Calculated properties

Calculations on a neutral oxygen vacancy (3-fold site) in Na₄AuCoO₅ [Cmcm] (44-atom supercell) with PBEsol yield a total spin magnetic moment of the cell of 12 Bohr magnetons and a maximum site-projected spin moment of 2.621 Bohr magnetons.

With r²SCAN, we obtain for a neutral indium vacancy (site 3 of 8) in a sheet of In₄Se₃S (32-atom supercell) (remark: doubtful: the cells may differ in a second way, such as a distortion that only some of them made, so their differences needn't come from the stated change) a total spin magnetic moment of the cell of 0.333 Bohr magnetons and a maximum site-projected spin moment of 0.029 Bohr magnetons.